Simulation summary

Formula	Space group	System	Theory	Remark	Result
Ga4As3Sb	Cm	Bi substituting for Sb (site 2 of 2), 1 in 6	LDA	-	computed ε(lowest unoccupied) − ε(highest occupied) 0.000 eV
K3Ir2O6	R-3	neutral Ir vacancy (site 2 of 3), 44-atom cell	PBEsol	-	computed ε(lowest unoccupied) − ε(highest occupied) 0.170 eV
tetragonal In1 O4 P1	I41/amd	neutral V(P) defect, periodic cell with 36 atoms	HSE06	-	computed ε(lowest unoccupied) − ε(highest occupied) 2.124 eV; M_tot per cell 1 μB; max. atomic spin moment m_s 0.791 μB
Nb2AsP	C2	-	sX-LDA	doubtful: the k-points may have missed a band edge, or a crossing of bands	computed ε(lowest unoccupied) − ε(highest occupied) 0.182 eV